According to r2SCAN meta-GGA, AuBa [Cmcm] has a Ba-5d N(E_F) per eV per Ba atom of 0.97 and an Au-5d N(E_F) per eV per Au atom of 0.037.
At the r2SCAN meta-GGA level, Ir3Ni3Ta2 [Pmmm] shows a Ta-5d N(E_F) per eV per Ta atom of 0.14, a Ni-3d N(E_F) per eV per Ni atom of 0.45 and an Ir-5d N(E_F) per eV per Ir atom of 0.46.
According to r2SCAN meta-GGA, Ba2Pd4Si3 [Cmce] has a Ba-5d N(E_F) per eV per Ba atom of 0.41, a Pd-4d N(E_F) per eV per Pd atom of 0.26 and a Si-3p N(E_F) per eV per Si atom of 0.53.
At the r2SCAN meta-GGA level, AlGaLa [P-6m2] shows a La-5d N(E_F) per eV per La atom of 0.94, a La-4f N(E_F) per eV per La atom of 0.058, a Ga-4s N(E_F) per eV per Ga atom of 0.008, a Ga-4p N(E_F) per eV per Ga atom of 0.22 and an Al-3p N(E_F) per eV per Al atom of 0.23.
At the r2SCAN meta-GGA level, AuIn7La2 [P4mm] shows a La-5d N(E_F) per eV per La atom of 0.45, a La-4f N(E_F) per eV per La atom of 0.14, an Au-5d N(E_F) per eV per Au atom of 0.066, an In-5s N(E_F) per eV per In atom of 0.061 and an In-5p N(E_F) per eV per In atom of 0.14.
At the r2SCAN meta-GGA level, Au3Sr2Zn6 [P-62m] shows a Sr-4d N(E_F) per eV per Sr atom of 0.51, an Au-5d N(E_F) per eV per Au atom of 0.049 and a Zn-3d N(E_F) per eV per Zn atom of 0.005.
According to r2SCAN+rVV10, GeInSn2Te4 [P2/m] has an In-5s N(E_F) per eV per In atom of 0.63, an In-5p N(E_F) per eV per In atom of 0.087, a Sn-5s N(E_F) per eV per Sn atom of 0.071, a Sn-5p N(E_F) per eV per Sn atom of 0.28, a Ge-4s N(E_F) per eV per Ge atom of 0.029 and a Ge-4p N(E_F) per eV per Ge atom of 0.24.
According to r2SCAN meta-GGA, Mo4RhV5 [P4/mmm] has a V-3d N(E_F) per eV per V atom of 0.71, a Mo-4d N(E_F) per eV per Mo atom of 0.40 and a Rh-4d N(E_F) per eV per Rh atom of 0.72.
At the r2SCAN meta-GGA level, RhGa3 [P42/mnm] shows a Rh-4d N(E_F) per eV per Rh atom of 0.18, a Ga-4s N(E_F) per eV per Ga atom of 0.022 and a Ga-4p N(E_F) per eV per Ga atom of 0.12.
At the r2SCAN meta-GGA level, MgNiP [Pnma] shows a Ni-3d N(E_F) per eV per Ni atom of 0.65 and a P-3p N(E_F) per eV per P atom of 0.48.
At the r2SCAN meta-GGA level, Mg3SrZn2 [C2/m] shows a Sr-4d N(E_F) per eV per Sr atom of 1.09 and a Zn-3d N(E_F) per eV per Zn atom of 0.006.
According to r2SCAN meta-GGA, Ag2F5Zn [Cmcm] has an Ag-4d N(E_F) per eV per Ag atom of 0.60, a Zn-3d N(E_F) per eV per Zn atom of 0.017 and a F-2p N(E_F) per eV per F atom of 0.11.
At the r2SCAN+rVV10 level, Bi12CaPt4 [Im-3] shows a Ca-3d N(E_F) per eV per Ca atom of 0.33, a Pt-5d N(E_F) per eV per Pt atom of 0.36, a Bi-6s N(E_F) per eV per Bi atom of 0.074 and a Bi-6p N(E_F) per eV per Bi atom of 0.46.
According to r2SCAN meta-GGA, Ge2V [I4/mcm] has a V-3d N(E_F) per eV per V atom of 0.90, a Ge-4s N(E_F) per eV per Ge atom of 0.033 and a Ge-4p N(E_F) per eV per Ge atom of 0.27.
According to r2SCAN meta-GGA, Co3FeS4 [P-43m] has a Co-3d N(E_F) per eV per Co atom of 0.75, a Fe-3d N(E_F) per eV per Fe atom of 0.085 and a S-3p N(E_F) per eV per S atom of 0.079.
According to r2SCAN meta-GGA, InMnRh2 [Fm-3m] has a Rh-4d N(E_F) per eV per Rh atom of 0.44, a Mn-3d N(E_F) per eV per Mn atom of 0.18, an In-5s N(E_F) per eV per In atom of 0.032 and an In-5p N(E_F) per eV per In atom of 0.15.
At the r2SCAN meta-GGA level, Sc6SnZn5 [Cmmm] shows a Sc-3d N(E_F) per eV per Sc atom of 1.30, a Zn-3d N(E_F) per eV per Zn atom of 0.023, a Sn-5s N(E_F) per eV per Sn atom of 0.008 and a Sn-5p N(E_F) per eV per Sn atom of 0.13.
According to r2SCAN meta-GGA, Fe2GaRu [F-43m] has a Fe-3d N(E_F) per eV per Fe atom of 0.70, a Ru-4d N(E_F) per eV per Ru atom of 0.57, a Ga-4s N(E_F) per eV per Ga atom of 0.017 and a Ga-4p N(E_F) per eV per Ga atom of 0.13.
At the r2SCAN meta-GGA level, MgPdRh2Sc4 [R-3m] shows a Sc-3d N(E_F) per eV per Sc atom of 0.59, a Rh-4d N(E_F) per eV per Rh atom of 0.41 and a Pd-4d N(E_F) per eV per Pd atom of 0.26.
At the r2SCAN meta-GGA level, La3N6Pa2Th [C2/m] shows a La-5d N(E_F) per eV per La atom of 0.61, a La-4f N(E_F) per eV per La atom of 0.082, a Th-6d N(E_F) per eV per Th atom of 0.32, a Th-5f N(E_F) per eV per Th atom of 0.12, a Pa-6d N(E_F) per eV per Pa atom of 0.14 and a Pa-5f N(E_F) per eV per Pa atom of 0.64.
According to r2SCAN meta-GGA, GeLaPd [I4_1md] has a La-5d N(E_F) per eV per La atom of 0.55, a La-4f N(E_F) per eV per La atom of 0.086, a Pd-4d N(E_F) per eV per Pd atom of 0.25, a Ge-4s N(E_F) per eV per Ge atom of 0.012 and a Ge-4p N(E_F) per eV per Ge atom of 0.65.
According to r2SCAN meta-GGA, HfIn3Rh4 [I4/mmm] has a Hf-5d N(E_F) per eV per Hf atom of 0.44, a Rh-4d N(E_F) per eV per Rh atom of 0.40, an In-5s N(E_F) per eV per In atom of 0.034 and an In-5p N(E_F) per eV per In atom of 0.22.
At the r2SCAN+rVV10 level, TlSe-type GaInSe2 [I4/mcm] shows an In-5s N(E_F) per eV per In atom of 0.032, an In-5p N(E_F) per eV per In atom of 0.021, a Ga-4s N(E_F) per eV per Ga atom of 0.00, a Ga-4p N(E_F) per eV per Ga atom of 0.001 and a Se-4p N(E_F) per eV per Se atom of 0.031.
According to r2SCAN meta-GGA, B4La2PtRh4 [Fmmm] has a La-5d N(E_F) per eV per La atom of 0.68, a La-4f N(E_F) per eV per La atom of 0.089, a Rh-4d N(E_F) per eV per Rh atom of 0.38, a Pt-5d N(E_F) per eV per Pt atom of 0.52 and a B-2p N(E_F) per eV per B atom of 0.17.